Crystal, Case, Functional, Remark, BE(Rh 3d5/2) relative to the Fermi edge with single-line experimental calibration [eV], Rh 3d5/2 core-level shift with respect to the substrate line [eV]
clean Rh(111), "surface Rh atom (bonded to 9 Rh, and to N of the adsorbate; 0.1 Å above the adsorbate-free surface's top heavy atom; one of 3 alike) beside reacted NF3 (split into N (on Rh) and 3 × F (on Rh)), coverage 1.01 per nm²", PBEsol ΔSCF on r2SCAN+rVV10 geometries, "its lab check passed, but had no case like this; other products may be lower", 307.23, 0.01